Relaxed structures from a DFT study of the gas-phase ligand exchange ZrHF3 + AlH3 → ZrH2F2 + AlH2F

They can include metastable forms and fragments. Learned potentials proposed many of the starting structures.

The reactants' complex (1 Al, 3 F, 4 H and 1 Zr atoms, singlet), relaxed in ωB97X-D3(BJ):
9
pbc="F F F"
Zr 0.173 -0.042 -1.083
F -0.664 1.41 -1.983
F 2.029 0.02 -1.499
F -0.522 -1.644 -1.838
H 0.627 -1.096 0.745
Al -0.246 0.062 1.551
H 0.509 1.221 0.635
H -0.492 0.122 3.094
H -1.414 -0.054 0.379
